Compound	System	Functional	Remark	Peak total electron-impact ionization cross section [Å²]
gaseous SnCl2(OH2)	name: aquadichlorotin	binary-encounter-Bethe (BEB) theory on G0W0 levels//ωB97X-D3(BJ)	this method missed its lab check	13.7